Calculated properties

| crystal | system | theory | remark | result |
|---|---|---|---|---|
| reaction Rh(acac)(cod)* → Rh(cod)* + acac* on Rh(111) precovered with 15.9 Zn per nm² | 1.57 nm² cell, acac: acetylacetonate, cod: 1,5-cyclooctadiene | harmonic transition-state theory on optB88-vdW//rev-vdW-DF2 | the same calculation in rev-vdW-DF2 missed its lab check on clean surfaces' barriers; may be too fast, as any rise to the separated fragments isn't counted | decadic logarithm of the forward rate coefficient in s⁻¹ at 200 °C 11.0; decadic logarithm of the forward rate coefficient in s⁻¹ at 300 °C 11.4; decadic logarithm of the forward rate coefficient in s⁻¹ at 400 °C 11.7; log10 of the reactive sticking coefficient at 300 °C 0.0 |
| hfac* + NH3* → Hhfac* + NH2* on Ir(100) | Hhfac: hexafluoroacetylacetone (enol), hfac: hexafluoroacetylacetonate | harmonic transition-state theory on r2SCAN+rVV10//rev-vdW-DF2 | the same calculation in rev-vdW-DF2 missed its lab check on barriers; a lower minimum lies just before the saddle | log10 of the forward rate constant in s⁻¹ at 200 °C, per site at unit coverages 2.5; log10 of the forward rate constant in s⁻¹ at 300 °C, per site at unit coverages 4.1; log10 of the forward rate constant in s⁻¹ at 400 °C, per site at unit coverages 5.3 |
| reaction Ru(Me-amd)2(CO)2* → Ru(CH3NC(CH3)NCH2)(Me-amd)(CO)2* + H* on Ru(0001) precovered with 5.7 CO per nm² | 1.59 nm² cell, Me-amd: N,N'-dimethylacetamidinate | harmonic transition-state theory on RPBE//rev-vdW-DF2 | may be too fast, as any rise to the separated fragments isn't counted; the reactant is unbound in this method, so this means little | decadic logarithm of the forward rate coefficient in s⁻¹ at 200 °C 7.6; decadic logarithm of the forward rate coefficient in s⁻¹ at 300 °C 8.6; decadic logarithm of the forward rate coefficient in s⁻¹ at 400 °C 9.3 |